| crystal | space group | method | energy of formation [eV per atom] |
|---|---|---|---|
| Pb3SnHgS5 | R3m | PET-OMat-S (machine-learned potential) | -0.4 |